DFT results

compound, system, functional, mean Zr bond length inside a domain [angstrom], average zirconium bond length at the domain wall [angstrom], average Zr bond length at the saddle point of domain-wall motion [angstrom]
180° domain wall of (010) orientation in ZrO2 in its polar orthorhombic Pca2_1 structure, "with the tetragonal pattern reversed and the polar layers shifted by half a cell, strained across the polar axis by 0% along a and +1.5% along b", r2SCAN+rVV10, 2.167, 2.167, 2.201